{"formula": "AgMg (B2) at Mg richness 0.1", "xc": "VASP (PBEsol)", "share of the leading facets [%]": 81.9}
{"formula": "L1_2-Pd₃Sn (Sn richness = 0)", "xc": "VASP (PBEsol)", "share of the leading facets [%]": 61.9}